Si: silicon with 2 Sb added and 1 Si removed, in charge state +1, structure 4a9604 / PBEsol / energy from the start: -0.28 eV